First-principles data

[DFT (r2SCAN)] tungsten(IV) selenide (WSe2), two-dimensional (2D) nanosheet: length of lattice vector a = 3.314 angstrom, average distance from each atom to its closest neighbor = 2.534 angstrom, height difference Δz between the highest and lowest atoms = 3.322 angstrom
[DFT-PBE] monoclinic SnCuAg2 (#6), uniaxial strain ε = -0.8% along [010]: atomic volume = 17.9 Å³ per atom
[DFT-PBEsol] orthorhombic ordered SrHf0.5Ti0.5O3 (#38) (remark: doubtful): mh* (harmonic average over directions) = 1.376 mₑ
[DFT-PBEsol] monoclinic ordered Ge0.5Si2.5N4 (#6), biaxially strained by -2.4% in the (100) plane: longest center-to-vertex distance in the Ge coordination polyhedron = 1.829 angstrom, (100) out-of-plane strain = 1.835 %